Ni2CuAl (I4/mmm, No. 139) was studied in DFT-PBEsol, where its lowest Γ-point phonon frequency excluding acoustic modes (imaginary reported as negative) equals 197.6 cm⁻¹.
Within DFT-PBEsol, InGa3P3As (R3m) (-1.5% biaxial strain in the (0001) plane) is found to have a lowest Γ-point phonon frequency excluding acoustic modes (imaginary reported as negative) of 40.43 cm⁻¹.
Within DFT (r2SCAN), chalcopyrite ZnSnSb2 (+2.4% biaxial strain in the (001) plane) is found to have a lowest Γ-point phonon frequency excluding acoustic modes (imaginary reported as negative) of 50.71 cm⁻¹.
Ti3S3Se2Te (R3, No. 146) (on the lattice of Hf3S3Se2Te) was studied in rVV10, where its lowest Γ-point phonon frequency excluding acoustic modes (imaginary reported as negative) equals 53.88 cm⁻¹.